formula & symmetry & case & functional & result \\
\hline
vanadium monoxide & C2/m, monoclinic & - & r²SCAN+U & maximum atomic magnetic moment μ_max 2.15 μ_B; saturation magnetisation μ_0M_s 0.00 T; E(lowest non-FM order) − E(FM) -450 meV per magnetic atom \\
PdGe₄ & Ccce, orthorhombic & spin-restricted & DFT (r2SCAN) & formation energy from the elements 0.07 eV atom⁻¹ \\
Hf₄Ni₄GaGe₂Sb & I4̄2m, tetragonal & - & DFT (r2SCAN) & G-modulus 90 GPa; Young's modulus 224 GPa \\
CuCd₂AlTe₄ & I4̄, tetragonal & - & r²SCAN+rVV10 & K_0 50 GPa \\
La3YIn4Bi4Sb4 & Pm & (102) surface & r²SCAN+rVV10 & γ_surf 0.80 J/m^2 \\
MgSi₈C₈ & R3̄m, rhombohedral & temperature: 300 & DFT (r2SCAN) & lattice contribution to the thermal conductivity at 300 K, maximized over direction (Boltzmann equation, r2SCAN functional) 137.25 W/mK; directionally averaged lattice thermal conductivity κ_l at 300 K for a monoisotopic composition (Peierls–Boltzmann equation, r2SCAN) 124.52 W/mK; relative weight of four-phonon processes in the scattering of heat-conducting phonons at 300 K (r2SCAN Boltzmann transport) 6.0 %; phonon MFP at 50% of cumulative κ_L at 300 K from the Boltzmann transport equation with r2SCAN 89.5 nm; aa component of the lattice thermal conductivity tensor at 300 K (BTE with r2SCAN force constants) 137.25 W/mK; b-axis lattice thermal conductivity at 300 K from the Boltzmann transport equation with r2SCAN 137.25 W/mK \\
Li₂InBi & Fm3̄m, cubic & - & r²SCAN+rVV10 & ρ 6.46 g/cc; formation energy with respect to competing phases 33 meV atom⁻¹; cohesive energy E_c 2.50 eV atom⁻¹; DOS at E_F 0.05 per eV per atom \\
zinc silicate phase II & - & - & DFT (r2SCAN) & largest squared coupling factor of the longitudinal thickness mode 0.2 %; highest longitudinal piezoelectric charge constant 2.0 pC/N; highest longitudinal piezoelectric stress constant 0.19 C/m2; largest thin-film transverse piezoelectric coefficient e31,f 0.63 C/m2; maximum longitudinal piezoelectric voltage coefficient 24.7 mV m/N; max. harvester FoM e31,f²/ε 5.0 GPa \\